Simulation summary

The recoil ejection of F from the surface of fluorinated (001) surface of monoclinic HfO$_2$, 7.6 bridging F per nm², with 5.7 O per nm² subsequently replaced by 2 F each (F bonded to 3 Hf atoms of the slab and 2.37 Å lower than the highest atom, initial velocity along the outward normal, 1.06 nm² supercell, T = 0 K) was studied in r²SCAN molecular dynamics (remark: not checked against measurements; it passes close to another atom; a weaker kick sends it skimming sideways, and might free it in the end; from the kinematics of one elastic head-on hit from behind, so not a sputtering threshold), where its He ion energy required to give the threshold recoil in a head-on elastic collision equals 28.3 eV, its Ne ion energy required to give the threshold recoil in a head-on elastic collision equals 16.3 eV, its Ar ion energy required to give the threshold recoil in a head-on elastic collision equals 18.6 eV, its Kr ion energy required to give the threshold recoil in a head-on elastic collision equals 27.0 eV, its Xe ion energy required to give the threshold recoil in a head-on elastic collision equals 36.9 eV and its min. e-beam energy for threshold recoil equals 126 keV.